Calculated properties

compound	case	theory	remark	E_reaction (passivation, H2 reservoir) at EF = E_midgap of amorphous InGaZnO4, negative for exothermic [eV]
Ti on Ga's site with added H near the interface of amorphous Al2O3 on amorphous InGaZnO4	2.2 Å into the amorphous InGaZnO4 from interface 1	HISS	one site in one model; not checked against measurements	-2.08